When a 2D form of MoReSe4 is calculated with DFT-LDA, the WF is 4.54 eV.

We ran MS-PBEl on orthorhombic Nb2WMo4 (Fmm2) and found that its near-Fermi-level density of states (DOS, window half-width ≈ 0.2 eV) is 0.538 states/eV per atom.

When TaCo6Cu (P4/mmm) (+2% uniaxial strain along [001]) is calculated with DFT (PBEsol), the near-Fermi-level density of states (DOS, window half-width ≈ 0.2 eV) is 1.063 states/eV per atom, the spin polarization near the Fermi level is -82.45 %, the largest atomic spin magnetic moment is 1.690 μ_B, the total energy per atom referenced to zero strain is 2.552 meV/atom and the uniaxial tensile stress (negative in compression) is 3.694 GPa.

When rhombohedral CsCoS2 (R3m) is calculated with r2SCAN+rVV10 (remark: doubtful), the me* is 0.58 m_0.